First-principles data

Q: What does r2SCAN give for Nb impurity at the Σ5 (210)[001] symmetric tilt grain boundary in face-centered cubic Ir (substitutional at the most open Ir site, one solute per 0.83 nm²) (remark: this method missed its lab check)?
A: The solute binding energy relative to a substitutional site in bulk Ir, negative if bound is -0.20 eV.